DFT results

Task: estimate the r2SCAN+rVV10 result for LiZn3AlO8H8Br4Cl2 (P1).
Answer: shear elastic modulus 11 GPa and elastic modulus 29 GPa

Q: What does HSEsol give for BeCo2O4 (Fd-3m)?
A: The calculated bandgap energy is 4.01 eV.

Q: What does r2SCAN give for Ca2BiTaO6(101) surface (P2_1)?
A: The surface energy per unit area is 0.93 J m-2.

Task: estimate the r2SCAN+D4 result for SbBrF2 (P2_1/c).
Answer: cell volume per atom 21.8 Å3/atom

Task: estimate the r2SCAN+U result for V2Mo2O11 (C2/m).
Answer: formation energy from the elements -1.98 eV/atom

Task: estimate the r2SCAN result for Ti2Rh5Ga (Pbam).
Answer: ρel-ph (T = 300 K, lowest-resistivity direction) 37.72 μΩ cm

Q: What does Boltzmann equation in PET-MAD, on a structure that the potential relaxed and DFT didn't give for Tl2Ca2O5 (C2/m) (temperature: 300)?
A: The MLIP-BTE ⟨κ_lat⟩ at 300 K is 2.51 W/(m·K), the lattice contribution to the thermal conductivity at 300 K, maximum over all directions (Boltzmann transport, machine-learnt potential) is 3.95 W/(m·K), the κL along the lowest-κ direction at 300 K (MLIP, BTE) is 1.51 W/(m·K), the highest-to-lowest directional ratio of lattice thermal conductivity κl at 300 K obtained by solving the BTE with a machine learning potential (MLP) is 2.62, the mean phonon thermal conductivity κph at 300 K for isotopically pure material (Boltzmann transport, machine-learned force field) is 2.51 W/(m·K) and the avg. phonon linewidth/frequency (300 K, BTE, ML potential) is 3.96 %.

Task: estimate the r2SCAN result for La4Ge3 (I-43d).
Answer: shear elastic modulus 30 GPa and elastic modulus 76 GPa